DFT results

r²SCAN gives BaBi₂Sr₂ (P3̄m1) a cohesive energy of 3.18 eV/atom.

r²SCAN gives AsSeS (P3121) a cohesive energy of 2.86 eV/atom.